{"formula": "gas-phase ion-pair formation e⁻ + AlMe(NEtMe) → Al(NEtMe)⁺ + CH3⁻ + e⁻", "xc": "r2SCAN-D4//ωB97X-D3(BJ)", "remark": "not checked against measurements", "0 K thermochemical threshold energy [eV]": 9.50}
{"formula": "gas-phase electron-impact dissociative ionization SeOBr + e⁻ → Br⁺ + SeO + 2e⁻", "xc": "PBE0-D3(BJ)//ωB97X-D3(BJ)", "remark": "not checked against measurements", "0 K thermochemical threshold energy [eV]": 13.66}
{"formula": "gas-phase dissociative electron attachment e⁻ + InH2(SMe) → InH(SMe)⁻ + H", "xc": "CCSD(T)//ωB97X-D3(BJ)", "remark": "not checked against measurements", "0 K thermochemical threshold energy [eV]": 1.00}
{"formula": "the gas-phase dissociative electron attachment e⁻ + CoHF2 → CoHF⁻ + F", "xc": "ωB97M-V//ωB97X-D3(BJ)", "remark": "not checked against measurements", "0 K thermochemical threshold energy [eV]": 1.92}